DFT results

Ti<sub>2</sub>PtNiGe<sub>2</sub> [P-4m2, tetragonal] / PBE / hole mass (harmonic mean over directions) 0.731 m_e
ScBi<sub>2</sub>AlO<sub>6</sub> [R3, rhombohedral] / RPBE (remark: doubtful) / hole mass (harmonic mean over directions) 1.758 m_e
Sr<sub>4</sub>ZrO<sub>6</sub> [R-3c, rhombohedral] / PBEsol (remark: doubtful) / hole mass (harmonic mean over directions) 1.426 m_e
SnSiO4 [Pmma] / SCAN (remark: doubtful) / hole mass (harmonic mean over directions) 1.623 m_e